Simulation summary

compound  space group  case  method  electron affinity (EA) [eV]  lab value
stishovite (silicon dioxide)  P42/mnm, no. 136  (001) face, thickness t = 9.4 Å  MVS  3.29  SiO2 (amorphous): electron affinity 0.9 eV (298 K)